Computed values

| Compound | System | Method | Remark | Result |
|---|---|---|---|---|
| In-Ga-O in the amorphous phase (In:Ga at. ratio 3:1) | O atom (neighbours Ga at 1.92 Å (which has 4 O), In at 2.21 Å (5 O), In at 2.32 Å (5 O), In at 2.48 Å (6 O); 3.15 Å from the defect) at an O vacancy holding one H (charge +1; as H on metal; the missing O was bonded to 2 In and 2 Ga; nearest metals Ga at 1.9 Å, In at 2.3 Å, Ga at 2.4 Å, In at 2.5 Å and Ga at 3.4 Å) | LAK on r2SCAN geometries | such values missed their lab check; a learned potential made the glass; the structure isn't a minimum in HSE06; includes a lasting rearrangement of the glass | oxygen-17 quadrupolar coupling C_Q 2.66 MHz; asymmetry parameter of the nuclear quadrupole interaction 0.70 |
| manganese adatom on ruthenium (10-10) | - | RPBE | the same calculation in r2SCAN+rVV10 missed its lab check on barriers; the slab's magnetism may be an artefact | Ed (hopping, easiest direction) 0.112 eV; adatom migration barrier for hopping in the second most favourable direction 0.816 eV |